Calculated properties

When monolayer BiBrTe stacked on monolayer antimonene is calculated with r2SCAN+rVV10, the adhesion energy is 11.6 meV/Å², the d_interlayer is 3.73 Å and the interface dipole Δ is -0.00436 eV.
We ran r2SCAN+rVV10 on bcc Ta(100) on tetragonal Hf₃Te₂(001) and found that its interfacial work of separation is 1.46 J/m2, its shortest interatomic distance across the interface is 2.74 Å and its contact potential difference V_CPD is -0.116 eV.
When anti-PbCl2-type Cs₂S(001) with a cubic BaS(100) overlayer is calculated with r2SCAN+rVV10 with HSE06 band edges, the valence band offset ΔEv (positive if lower in Cs₂S) is -0.347 eV and the conduction band offset ΔEc (positive if lower in Cs₂S) is -0.500 eV.
We ran r²SCAN on Hf2 N1 Zn1 [P6₃/mmc, No. 194] and found that its E_f is -1.04 eV/atom.
We ran r2SCAN+rVV10 on tetragonal SnO₂(100) on orthorhombic PtO₂(100), coincidence cell 2 and found that its interfacial work of separation is 3.90 J/m2, its shortest interatomic distance across the interface is 1.99 Å and its interface dipole Δ is -0.0311 eV.
We ran r2SCAN+rVV10 on F-43m GaAs(110) on Pnma Nd2S3(101) and found that its interfacial work of separation is 0.625 J/m2, its shortest interatomic distance across the interface is 2.38 Å and its interface dipole Δ is 0.662 eV.
We ran r2SCAN+rVV10 with HSE06 band edges on P-4m2 InGaAs2(100) [zincblende (110)] on P-3m1 BaMg2Sb2(0001) and found that its valence band offset ΔEv (positive if lower in BaMg₂Sb₂) is 0.0186 eV and its conduction band offset ΔEc (positive if lower in BaMg₂Sb₂) is -0.588 eV.
When BaSi₆/SiGe(110) is calculated with r²SCAN, the interface energy per unit area is 0.282 J/m2.
When cubic Ge(111) on hexagonal InGaO₃(0001), coincidence cell 2 is calculated with r2SCAN+rVV10, the interfacial work of separation is 1.34 J/m2, the shortest interatomic distance across the interface is 1.87 Å and the interface dipole Δ is 0.799 eV.
We ran r2SCAN+rVV10 on layered antiperovskite Na₄OI₂(001) on hexagonal MoS₂(0001) and found that its interfacial work of separation is 0.222 J/m2, its shortest interatomic distance across the interface is 3.57 Å and its interface dipole Δ is -0.196 eV.
When Y4HfN5 [I4] is calculated with r²SCAN, the rigidity modulus is 138 GPa and the Young's modulus is 331 GPa.
We ran r2SCAN+rVV10 on orthorhombic BaTiO₃(010) on cubic SrF₂(110) and found that its interfacial work of separation is 0.879 J/m2, its shortest interatomic distance across the interface is 2.40 Å and its interface dipole Δ is 1.32 eV.
We ran r2SCAN with HSE06 band edges on V/SiGe(110) (remark: this method failed a lab check: a barrier's change between two nitrides or other such compounds on Si or Ge) and found that its Ec − EF at the interface is 0.672 eV and its EF − Ev at the interface is 0.363 eV.
We ran r²SCAN on Ag3 O1 [P3̄1m, No. 162] and found that its incompressibility is 113 GPa.
We ran HSE06 on ordered Mg₀.₅Zn₀.₅S [P4̄m2, No. 115] and found that its calculated band gap Eg is 3.81 eV.
We ran HSE06+SOC on the Si₀.₆₂₅Ge₀.₃₇₅/Si heterojunction grown on Si₀.₆₂₅Ge₀.₃₇₅(001) and found that its conduction band offset ΔEc (positive if lower in Si₀.₆₂₅Ge₀.₃₇₅) is -0.317 eV, its valence band offset ΔEv (positive if lower in Si) is 0.201 eV, its calculated band gap Eg of Si₀.₆₂₅Ge₀.₃₇₅ is 0.990 eV and its calculated band gap Eg of Si is 0.875 eV.
When P-3m1 AgScSe2(10-12) on Pnma BaI2(101) is calculated with r2SCAN+rVV10 with HSE06 band edges, the valence band offset ΔEv (positive if lower in BaI₂) is 1.17 eV and the conduction band offset ΔEc (positive if lower in BaI₂) is -1.38 eV.
We ran r2SCAN+rVV10 with HSE06 band edges on rhombohedral Al₂O₃(011̄2) with a rhombohedral FeBO₃(101̄1) overlayer, coincidence cell 2 and found that its valence band offset ΔEv (positive if lower in Al₂O₃) is 0.691 eV and its conduction band offset ΔEc (positive if lower in Al₂O₃) is -3.77 eV.
When orthorhombic LiC(011) with a tetragonal BiOF(001) overlayer is calculated with r2SCAN+rVV10 with HSE06 band edges, the valence band offset ΔEv (positive if lower in LiC) is -1.28 eV and the conduction band offset ΔEc (positive if lower in LiC) is -1.72 eV.
When P31c Ge3N4(10-10) on F-43m GaAs(110) is calculated with r2SCAN+rVV10, the interfacial work of separation is 1.68 J/m2, the shortest interatomic distance across the interface is 1.86 Å and the interface dipole Δ is 0.290 eV.
We ran r2SCAN+rVV10 with HSE06 band edges on tetragonal CdSiAs₂(110) with a rhombohedral InSe(0001) overlayer and found that its valence band offset ΔEv (positive if lower in CdSiAs₂) is -0.356 eV and its conduction band offset ΔEc (positive if lower in CdSiAs₂) is -0.686 eV.
When Pm-3m LaAlO3(110) on Pnnm PtO2(110) is calculated with r2SCAN+rVV10, the interfacial work of separation is 2.19 J/m2, the shortest interatomic distance across the interface is 2.00 Å and the interface dipole Δ is -2.05 eV.
We ran HSE06+SOC on the ZnO/Cd₀.₁₂₅Zn₀.₈₇₅O heterojunction grown on GaN(101̄0) (remark: this method failed a lab check: barrier for holes) and found that its valence band offset ΔEv (positive if lower in Cd₀.₁₂₅Zn₀.₈₇₅O) is -0.0555 eV.
We ran r2SCAN+rVV10 with HSE06 band edges on rhombohedral BaGeF₆(101̄0) with a monoclinic Zn₃Mo₂O₉(102̄) overlayer and found that its valence band offset ΔEv (positive if lower in BaGeF₆) is 3.15 eV and its conduction band offset ΔEc (positive if lower in BaGeF₆) is -1.00 eV.
When Hf₃Bi in contact with a-Al₂O₃ is calculated with r²SCAN (remark: a learned potential made the glass), the metal work function after separation from the dielectric is 3.74 eV and the unrelaxed interfacial separation energy per unit area is 1.44 J/m2.
When fcc Al(111) on tetragonal SrMoO₄(112), coincidence cell 3 is calculated with r2SCAN+rVV10, the shortest interatomic distance across the interface is 1.80 Å and the interface dipole Δ is 0.700 eV.
When rhombohedral RbIO₃(112̄0) with a cubic BP(110) overlayer, coincidence cell 2 is calculated with r2SCAN+rVV10 with HSE06 band edges, the valence band offset ΔEv (positive if lower in RbIO₃) is 1.56 eV and the conduction band offset ΔEc (positive if lower in RbIO₃) is -0.0771 eV.
When cubic BaSnO₃(100) with a P-AuBr(001) overlayer is calculated with r2SCAN+rVV10 with HSE06 band edges, the valence band offset ΔEv (positive if lower in BaSnO₃) is 0.339 eV and the conduction band offset ΔEc (positive if lower in BaSnO₃) is 0.258 eV.
We ran r2SCAN+rVV10 on tetragonal BiOF(001) on cubic MgS(100) and found that its interfacial work of separation is 1.17 J/m2, its shortest interatomic distance across the interface is 2.06 Å and its interface dipole Δ is -0.727 eV.
We ran r2SCAN+rVV10 on cubic MgPd(110) on tetragonal BiOF(001) and found that its shortest interatomic distance across the interface is 2.00 Å and its interface dipole Δ is 0.741 eV.
When bcc Ta(110) on top of orthorhombic La₂TiO₅(001), coincidence cell 2 is calculated with r2SCAN+rVV10 with HSE06 band edges (remark: this method failed a lab check: a barrier's change between two metals on one substrate), the Ec − EF at the interface is 1.08 eV and the EF − Ev at the interface is 4.01 eV.
When Co(0001) on rutile-type SnO₂(110) is calculated with r2SCAN+rVV10, the vertical distance across the interface is 1.50 Å.